Simulation summary

compound; symmetry; case; theory; remark; result
monoclinic Hf3S2Se2Te2; #12; freestanding sheet, 1-layer slab; rev-vdW-DF2; doubtful: the gap is so narrow that the bands may be crossed or inverted; calculated Eg (direct) 0.243 eV
stishovite (SiO2); P42/mnm; N substituting for O, under +1% of biaxial strain in the (001) plane, 12.5% N; LDA (VWN); doubtful: the moment doesn't fit the electron count, so bands are partly filled on this k-mesh; "total magnetic moment per cell 0.880 Bohr magnetons; maximum spin magnetic moment on a single atom 0.478 Bohr magnetons"
rhombohedral Cu5Zn2; #166; (11-20) face, 3.9-Å-thick slab; r2SCAN; -; WF 4.11 eV
tetragonal TaNb2C3; #139; (001) face, 6.7-Å-thick slab; PBE; -; calculated bandgap 0.00 eV
rhombohedral ordered ScAl0.5Ga0.5O3; #146; -; PBE; -; V/N 10.6 Å³/atom
beta-TaNO; -; (001) face, 5.1-Å-thick slab; PBE; -; "average nearest-neighbour interatomic distance 1.928 Å; height difference between the highest and lowest nuclei in the film 4.540 Å; shortest nearest-neighbor distance 1.909 Å"
orthorhombic ordered Al0.5In0.5Sb0.75As0.25; #35; -; PBEsol; -; V/N 30.1 Å³/atom
Zr2SeTe3; P3m1; I substituting for Te (site 1 of 3), under -0.5% of biaxial strain in the (0001) plane, 16.7% I; rev-vdW-DF2; -; "a-axis lattice constant 3.834 Å; c-axis lattice parameter 13.81 Å; mean distance between the dopant and its 3 nearest neighbours 2.986 Å; ΔV/V (per-atom volumes) 1.460 %"
rhombohedral Ti2Pd3Si2; #160; -; revPBE; -; electronic DOS in a window of about ±0.4 eV centered on the Fermi energy 0.451 states/eV per atom
rhombohedral Mg2Sn2As3; #160; (11-20) face, 6.1-Å-thick slab; PBEsol; -; electronic DOS in a window of about ±0.2 eV centered on the Fermi energy 0.259 states/eV per atom
trigonal Cd3Zn3TeS2Se3; #157; (10-10) face, 18.9-Å-thick slab; r2SCAN; -; electron affinity 4.01 eV
monoclinic Ta5SbAs3; #8; -; PET-OMAD-S (machine-learned potential); -; formation energy per atom -0.47 eV per atom